Simulation summary

Br1 Cu1 Hg1 Se1 (Pmma, no. 51) was studied in r2SCAN+D4, averaged at 300 K, where its mean hole mass equals 2.14 mₑ.

Within phonons alone in PBEsol, at 300 K, Ca2 Ge1 Pd3 (R-3m, no. 166) is found to have a mean free path of electrons at 300 K of 15.9 nm.

Within r²SCAN, Li1 Si1 Y1 (P-6m2, no. 187) is found to have a formation energy of -0.61 eV per atom.

beryllium metaphosphate (C2221, no. 20) was studied in r2SCAN+rVV10, where its density equals 2.28 g/cm³, its energy above competing phases equals 22 meV/atom and its cohesive energy equals 5.64 eV/atom.

Within PBEsol, harmonic, NdAl2Ge2 (P-3m1) is found to have a mean force constant of Ge by PBEsol of 135 N/m.

Ca1 Ge3 Pd1 (I4mm, no. 107) was studied in r²SCAN, where its formation energy equals -0.50 eV per atom.

Within a learned potential, harmonic, on a structure that the potential relaxed and DFT didn't, Ba1 H1 Pb1 Tl1 (P3m1, no. 156) (element: Ba) is found to have a lowest optical phonon at Γ (negative if imaginary) by a learned potential of 76 cm⁻¹, a highest phonon at Γ without the LO shift by a learned potential of 881 cm⁻¹, a lowest phonon among the waves that double the cell (negative if imaginary) by a learned potential of 25 cm⁻¹, a most imaginary phonon (negative, or 0 if there is none) by a learned potential of 0 cm⁻¹, a top of the phonon spectrum by a learned potential of 1021 cm⁻¹ and a mean phonon frequency by a learned potential of 235 cm⁻¹.

Within PBE, from the optical spectrum, Au2 Sc1 (I4/mmm, no. 139) (wavelength: 633, thickness: 10) is found to have a plasma energy of the free electrons of 4.47 eV.

Within r²SCAN, B2 TmCd is found to have a density of 9.46 g/cm³, an energy above competing phases of -65 meV/atom and a states at Fermi level of 0.68 per eV per atom.

Within r²SCAN, Bi1 N3 W1 (R3c, no. 161) is found to have a magnetic moment of 0.00 μB per atom.

Au1 Hg1 Yb1 (P-62m, no. 189) was studied in r²SCAN, where its volume equals 22.9 Å³ per atom.

antimony triiodide (R-3, no. 148) was studied in HSE06+D3, where its computed band gap equals 2.56 eV. In experiments on it, the band gap is 2.3 eV.